1. Pt2Pd3Cu (space group P4/mmm), (110) surface, 7.8 Å film: optB88-vdW density of states within about 0.2 eV of the Fermi level 1.464 states/eV per atom
2. (101̄0) La₃IrNi₂Zn₃ surface (space group P6̄2m), 6.2 Å film: vdW-DF-cx density of states within about 0.2 eV of the Fermi level 0.765 states/eV per atom